rock-salt strontium sulfide [Fm-3m]
functional: DFT (PBEsol)
conduction-band effective mass: 0.40 m₀

monoclinic ZnCdCl2Br2 [Cm], biaxial ε∥ = +3%, (100) plane
functional: r²SCAN+D3(BJ)
conduction-band effective mass: 0.33 m₀

CdBe4SSe4 [Imm2]
functional: DFT (PBEsol)
remark: doubtful
conduction-band effective mass: 0.40 m₀

triclinic TiHfZr2O8 [P1]
functional: TPSS
conduction-band effective mass: 2.68 m₀

Ga3P2As [Imm2]
functional: DFT (PBEsol)
remark: doubtful
conduction-band effective mass: 0.08 m₀

Ba2LaTaO6 [C2/m]
functional: TPSS
remark: doubtful
conduction-band effective mass: 0.75 m₀

tetragonal SnHfSr2O6 [P4/mmm], P = 4 GPa
functional: DFT (PBEsol)
conduction-band effective mass: 0.33 m₀

rhombohedral ZnY2O4 [R3m], biaxial ε∥ = -4.5%, (11-20) plane
functional: DFT (PBE)
conduction-band effective mass: 0.41 m₀

cubic Cu4NBr [P-43m]
functional: DFT (PBE)
conduction-band effective mass: 0.48 m₀

tetragonal BiScO3 (bismuth scandate) [I4/mcm]
functional: DFT (r2SCAN)
conduction-band effective mass: 0.32 m₀

Sb4Se3SI4 [Pm], -1% uniaxial strain along [100]
functional: PBE+D3(BJ)
conduction-band effective mass: 0.32 m₀

monoclinic InSc2Y3N6 [P2/m]
functional: PW91
conduction-band effective mass: 0.26 m₀

trigonal ordered AlP0.5As0.5 [P3m1], under uniaxial strain of +3% in the [0001] direction, other dimensions fixed
functional: RPBE
conduction-band effective mass: 0.35 m₀

zinc-blende InP [F-43m], -2% biaxial strain in the (001) plane
functional: PBE+D4
conduction-band effective mass: 0.06 m₀
experiment: unstrained InP (zincblende, F-43m): electron mass 0.077 m_e (300 K)

orthorhombic Pb2InNbO6 (lead indium niobate) [Amm2]
functional: DFT (PBE)
conduction-band effective mass: 0.80 m₀

trigonal Mo4S3Se3Te2 [P3m1]
functional: DFT (PBEsol)
remark: doubtful: the gap is so narrow that the bands may be inverted
conduction-band effective mass: 0.74 m₀